{"compound": "ordered ZnS0.5Se0.5", "space_group": "R3m", "method": "r2SCAN meta-GGA", "a [Å]": 3.907, "c [Å]": 38.30}
{"compound": "Hf2TiS6", "space_group": "C2/m", "system": "sheet, 2 layers", "method": "r2SCAN+D3(BJ)", "cleavage energy Ecl [J m⁻²]": 0.37}
{"compound": "Hf3NbTi4Si8", "space_group": "Pmm2", "method": "GGA-PBE", "mean atomic volume [Å³ per atom]": 15.9}
{"compound": "monoclinic gallium telluride", "system": "2D sheet, 2-layer slab", "method": "r2SCAN+D3(BJ)", "electron affinity (EA) [eV]": 3.51}
{"compound": "titanium dioxide(B)", "lab value": "band gap = 3.0 eV (TiO2 (B), n-type)", "method": "GGA-PBEsol", "calculated bandgap [eV]": 2.80}
{"compound": "Fe2Ni", "space_group": "Immm", "system": "(0 1 0) facet, 8.4 Å thick layer", "method": "r2SCAN meta-GGA", "remark": "doubtful: it includes the strain energy of another functional's geometry", "surface formation energy [J m⁻²]": 2.52}
{"compound": "Pb3SSeTe", "space_group": "I4mm", "system": "(1 0 0) facet, 8.7 Å thick layer", "method": "GGA-PBEsol", "calculated bandgap [eV]": 0.69}
{"compound": "B2 MgY", "space_group": "Pm-3m", "method": "r2SCAN meta-GGA", "density of states within about 0.2 eV of the Fermi energy [states/eV per atom]": 1.137, "average Fermi velocity [10⁵ m/s]": 3.547}